First-principles data

## a-SiO2 with 4.1 Si-CH3 groups/nm², etch step (*O)3Si(CH3) + HF(g) + H2O(g) → (*O)2SiF(CH3) + *OH + H2O(g) (HF breaking the Si-O back bond, with H2O as the proton's relay), reacting Si initially has nearest neighbors O at 1.62, 1.64 and 1.67 Å and C at 1.85 Å and loses its bond to the one at 1.62 Å, 1.45 nm² cell
rev-vdW-DF2//r2SCAN+rVV10 results
remark: r2SCAN+rVV10 missed its lab check on barriers; may include the release of crowding strain; one patch of a glass that a learned potential made; one site of one small amorphous model
activation barrier (from the adsorbed state): 0.88 eV
transition-state energy (relative to the separated reactants): -0.17 eV
reverse barrier (from the adsorbed products): 0.49 eV

## β-Si3N4(0001), surface coverage 6.0 NH2 nm⁻² and 6.0 NH nm⁻², reaction N-GaMe2* + NH3 → N-GaMe(NH2)* + CH4 (co-reactant's ligand exchange; following N-H* + GaMe3 → N-GaMe2* + CH4; the grafted Ga is bonded to one N and one NH2 of the surface), slab model with a 1.50 nm² lateral cell
HSE06-D3(BJ)//r2SCAN+rVV10 results
remark: r2SCAN+rVV10 missed its lab check on barriers
activation barrier (from the adsorbed state): 1.69 eV
transition-state energy (relative to the separated reactants): 1.23 eV
reverse barrier (from an intermediate): 2.00 eV

## bare Si(100) in the p(2×2) buckled-dimer reconstruction, reaction Si2H6 → SiH2(SiH3)* + H*, 1.18 nm² of surface per supercell
rev-vdW-DF2//r2SCAN+rVV10 results
remark: r2SCAN+rVV10 missed its lab check on barriers; a lower path may exist
activation barrier (from the adsorbed state): 0.18 eV
transition-state energy (relative to the separated reactants): -0.42 eV

## pristine Cu(111), reaction MoCp2H2 → MoH(C5H5)2* + H* (MoCp2H2 = bis(cyclopentadienyl)dihydridomolybdenum), 0.88 nm² of surface per supercell
rev-vdW-DF2//r2SCAN+rVV10 results
remark: r2SCAN+rVV10 missed its lab check on barriers
activation barrier (from the adsorbed state): 0.60 eV
transition-state energy (relative to the separated reactants): -0.49 eV

## clean p(2×2)-reconstructed Si0.5Ge0.5(100) surface with asymmetric dimers, reaction GeCl4 → GeCl3* + Cl*, 1.22 nm² of surface per supercell
HSE06-D3(BJ)//r2SCAN+rVV10 results
remark: r2SCAN+rVV10 missed its lab check on barriers; a lower path may exist; one random arrangement of the alloy
activation barrier (from the adsorbed state): 0.23 eV
transition-state energy (relative to the separated reactants): -0.45 eV

## hydrogen-passivated germanium (001) surface with 2×1 periodicity, reaction SiH2Cl2(g) + H* → SiHCl2* + H2(g) (exchange with a surface group; the two bonds swap partners) at a surface Ge atom, slab model with a 2.56 nm² lateral cell
rev-vdW-DF2//r2SCAN+rVV10 results
remark: not checked against measurements; a lower path may exist
activation barrier (from the adsorbed state): 2.03 eV
transition-state energy (relative to the separated reactants): 1.79 eV
reverse barrier (from the adsorbed products): 2.30 eV
overall barrier (largest rise from any state to a later one, desorption included): 2.03 eV

## a-Al2O3 with an OH site density of 7.2 sites/nm², reaction C2H5S* + H* → EtSH at a full inhibitor layer of ethanethiol (bound by EtSH + OH* → C2H5S* + H2O; 4.5 per nm²), 1.11 nm² of surface per supercell
r2SCAN+rVV10 results
remark: this method missed its lab check on layers' densities and losses; an unconfirmed saddle; one patch of a glass that a learned potential made; the slab has a lower form
activation barrier: 0.85 eV

## pristine Ru(0001), reaction PhNMe2 → C8H10N* + H* (by C-H scission; PhNMe2 = N,N-dimethylaniline), 1.01 nm² of surface per supercell
rev-vdW-DF2//r2SCAN+rVV10 results
remark: r2SCAN+rVV10 missed its lab check on barriers
activation barrier (from the adsorbed state): 0.73 eV
transition-state energy (relative to the separated reactants): -2.39 eV

## a-HfO2 with an OH site density of 6.7 sites/nm², reaction OH* + EtOH → OEt* + H2O (EtOH = ethanol), 1.19 nm² of surface per supercell
HSE06-D3(BJ)//r2SCAN+rVV10 results
remark: r2SCAN+rVV10 missed its lab check on barriers; one patch of a glass that a learned potential made
activation barrier (from the adsorbed state): 0.59 eV
transition-state energy (relative to the separated reactants): -0.58 eV

## bare TiN(100) surface, reaction PhNMe2 → C8H10N* + H* (by C-H scission, on the surface's metal atoms; PhNMe2 = N,N-dimethylaniline), 1.16 nm² of surface per supercell
RPBE//r2SCAN+rVV10 results
remark: r2SCAN+rVV10 missed its lab check on barriers
activation barrier (from the adsorbed state): 1.61 eV
transition-state energy (relative to the separated reactants): 2.19 eV

## 4H-SiC(0001) with single-bilayer steps and hydrogen passivation everywhere but the reaction site, reaction C2H2(g) → C2H2* (addition to dangling bonds; one C atom bonds to each site) at an atom of a step's edge and a top atom bonded to it (bare C and bare Si), slab model with a 2.62 nm² lateral cell
RPBE//r2SCAN+rVV10 results
remark: r2SCAN+rVV10 missed its lab check on barriers
activation barrier (from the adsorbed state): 0.07 eV
transition-state energy (relative to the separated reactants): 0.03 eV
reverse barrier: 2.31 eV

## bare Ir(111), reaction NMe2* → MeN=CH2* + H* (ligand's decomposition on a metal; following HNMe2 → NMe2* + H), 1.02 nm² cell
RPBE//r2SCAN+rVV10 results
activation barrier: 0.48 eV
reverse barrier: 0.69 eV